First-principles data

* α-quartz SiO2(0001) with 9.7 geminal silanols per nm², etch step (*O)2SiF2 + HF(g) → (*O)SiF3 + *OH (HF breaking the Si-O back bond, with a neighbouring group of the surface as the proton's relay), 1.44 nm² cell: rev-vdW-DF2//r²SCAN+rVV10 (remark: r2SCAN+rVV10 missed its lab check on barriers; a higher saddle may lie on the way; the saddle covers only a later part of the step; the saddle covers only part of the step) reverse activation energy 0.46 eV
* reconstructed hydroxylated (0001) surface of hexagonal La<sub>2</sub>O<sub>3</sub>, carrying OH groups, following adsorption of 1.7 HCl per nm², 1.20 nm^2 surface supercell: r²SCAN+rVV10 (remark: a rebuilt layer, which a real surface needn't reach; from a provisional projection) initial mean ICOHP of intact O–La backbonds, surface O later bonded to 1 added H -2.99 eV, bond-averaged ICOHP for intact back bonds from surface O with 1 added H to neighboring La, after modification -2.34 eV
* CO* adlayer on TiSi(210) (Si termination, b < c < a), cell cross-section 0.97 nm^2: rev-vdW-DF2 (remark: at best metastable in rev-vdW-DF2; a forced packing, past saturation) work function at a coverage of 16.4 per nm² 6.04 eV, average Bader charge per adsorbate at a coverage of 16.4 nm⁻² -0.41 e
* pyridine adsorbed on θ-TaN(0001), with a full layer of NH in the places of the next N, adsorbed as the whole molecule, 1.12 per square nanometre: r²SCAN+rVV10 (remark: an idealized termination) sum of the net atomic Bader charges over the adsorbate 0.00 e, change in work function on adsorption (ΔΦ) -0.03 eV